A substitutional potassium impurity at the molybdenum site (site 2 of 2) in delta-MoN (P63mc, #186) (substitution level 1/16) was studied in r2SCAN+SOC (remark: doubtful: the cells may differ in a second way, such as a distortion that only some of them made, so their differences needn't come from the stated change), where its electronic density of states near the Fermi level (within about 0.4 eV) equals 0.360 states/eV per atom. Within hybrid DFT (HSE06), neutral antisite copper on the platinum sublattice (site 3 of 3) in Pt5Cu7 (C2/m, #12) (36 atoms/cell) is found to have an electronic density of states near the Fermi level (within about 0.4 eV) of 0.327 states/eV per atom. A neutral Hf vacancy in Hf3Zr3NiBi2 (P31m) (27-atom cell) was studied in hybrid DFT (HSE06), where its electronic density of states near the Fermi level (within about 0.4 eV) equals 0.548 states/eV per atom. Within optB86b-vdW, CaRh2Si2 (I4/mmm, #139) is found to have an electronic density of states near the Fermi level (within about 0.4 eV) of 0.358 states/eV per atom. Within HSE12, a substitutional titanium impurity at the vanadium site in Hf2Nb2VC5 (R3m, #160) (substitution level 1/4) is found to have an electronic density of states near the Fermi level (within about 0.4 eV) of 0.231 states/eV per atom. Within HISS, ScMo2In4 (I4/mmm) is found to have an electronic density of states near the Fermi level (within about 0.4 eV) of 0.403 states/eV per atom, an isotropic shear modulus μ (Hill approximation) of 64.63 GPa, a VRH Young's modulus of 166.3 GPa, a c11 of 202.1 GPa, a c12 of 120.9 GPa and a c13 of 64.66 GPa. Within optB88-vdW, a neutral Nb-on-Al antisite in YNb2Al4 (I4/mmm) (28-atom cell) (remark: doubtful: the average over energy may be far from the value at the Fermi level itself, and can even change the other way) is found to have an electronic density of states near the Fermi level (within about 0.4 eV) of 0.627 states/eV per atom. YPd6Zn5 (Cmmm, #65) was studied in DFT (r2SCAN), where its electronic density of states near the Fermi level (within about 0.4 eV) equals 0.291 states/eV per atom. A neutral Cu vacancy (next to 9 Cu and 3 Rh) in Rh2Cu5 (P-1) (28-atom cell) was studied in optPBE-vdW, where its electronic density of states near the Fermi level (within about 0.4 eV) equals 1.012 states/eV per atom. Within SOGGA, neutral antisite platinum on the titanium sublattice (15-fold site) in Ti5Pt3 (P63/mcm, #193) (32 atoms/cell) is found to have an electronic density of states near the Fermi level (within about 0.4 eV) of 1.127 states/eV per atom. Within DFT (r2SCAN), a substitutional chromium impurity at the titanium site in Heusler TiCu2Al (substitution level 1/8) is found to have an electronic density of states near the Fermi level (within about 0.4 eV) of 0.409 states/eV per atom, a spin polarisation in the vicinity of the Fermi level of 14.93 %, a total magnetization of the cell of 3.535 μ_B and a highest spin moment of any atom of 3.519 μ_B. K substituting for Th in Mg2Th (Fd-3m) (1 in 8) was studied in DFT (r2SCAN), where its electronic density of states near the Fermi level (within about 0.4 eV) equals 0.910 states/eV per atom. Within mBEEF, CrFe2Ni5 (I4/mmm) is found to have an electronic density of states near the Fermi level (within about 0.4 eV) of 0.829 states/eV per atom, a spin polarisation in the vicinity of the Fermi level of -3.15 % and a highest spin moment of any atom of 2.838 μ_B. A substitutional palladium impurity at the platinum site (next to 12 Cu) in Pt3AgCu8 (Pmmm, #47) (substitution level 1/12) was studied in r2SCAN+rVV10, where its electronic density of states near the Fermi level (within about 0.4 eV) equals 0.406 states/eV per atom. A substitutional platinum impurity at the palladium site in PdAl2 (Fm-3m, #225) (6.25% Pt doping) was studied in MS-B86bl (remark: doubtful), where its electronic density of states near the Fermi level (within about 0.4 eV) equals 0.340 states/eV per atom. Within DFT-PBEsol, a neutral copper vacancy in Ag2CuAl (P2/m, #10) (32 atoms/cell) is found to have an electronic density of states near the Fermi level (within about 0.4 eV) of 0.289 states/eV per atom.